First-principles data

Q: What does DFT-LDA give for MgCdSn2P4 (#82)?
A: The volume per atom is 24.2 A^3/atom.

Q: What does HSE give for Y2In2GaN5 (R-3m) (on the lattice of Sc2In2GaN5)?
A: The theoretical lowest direct bandgap is 2.989 eV.

Q: What does GGA-PBEsol give for YInCO (#186)?
A: The effective mass of electrons is 0.27 m_e.

Task: estimate the r²SCAN result for BaPt4Mg (#216).
Answer: theoretical band gap 0.00 eV

Q: What does r²SCAN+D3(BJ)-ATM give for ZnIn6SiN8 (#111)?
A: The ΔE_f is -0.26 eV atom⁻¹.

Q: What does GGA-PBEsol give for La3Au3BiSbPH3 (R3)?
A: The S-wave velocity of the polycrystalline material is 2.080 km/s and the Debye temperature from elastic constants is 256.1 K.

Task: estimate the PET-OMAD-S (machine-learned potential) result for TlGa4AlSb6 (P3m1).
Answer: G_Hill 22.96 GPa, modulus of elasticity (Hill average) 59.02 GPa, C11 79.72 GPa, C12 30.33 GPa, C13 25.60 GPa and C33 90.16 GPa

Task: estimate the r²SCAN result for AlB2N3 (#119) (3 GPa).
Answer: volume per atom 7.2 A^3/atom